Simulation summary

PbHfGe4O12 [C2/m] was studied in r2SCAN+rVV10, where its formation energy equals -2.08 eV atom⁻¹.
orthorhombic Ir3Sb2Te9 [Cmcm, #63] was studied in r²SCAN, where its K0 equals 35 GPa.
monoclinic Ti3GeSiN6 [P2_1/m, #11] was studied in r²SCAN, where its mass density equals 4.78 g/cm^3, its signed distance to the hull of all other phases (positive above) equals 56 meV/atom, its energy of cohesion equals 6.00 eV atom⁻¹ and its density of states at the Fermi level equals 0.24 per eV per atom.
Within r2SCAN+rVV10, rhombohedral Ga2O3(0001) [R-3m, #166] is found to have a semilocal IP of 8.68 eV and a semilocal EA of 7.24 eV. Measurements on Ga2O3 (C2/m) find an electron affinity of 4 eV (approximate).
monoclinic La2ScGaO6 [P2_1/c, #14] was studied in r²SCAN, where its formation energy equals -3.39 eV atom⁻¹.
Within r²SCAN, tetragonal FeNiP(111) [P4/nmm, #129] is found to have a F adsorption energy (r2SCAN) of -0.49 eV.
Sc4TiN5 [I4/mmm] was studied in r²SCAN, where its cell volume per atom equals 10.9 Å3/atom.
rhombohedral Ga7Se10 [R32, #155] was studied in r2SCAN+rVV10, where its mass density equals 4.97 g/cm^3, its signed distance to the hull of all other phases (positive above) equals 2 meV/atom and its energy of cohesion equals 3.51 eV atom⁻¹.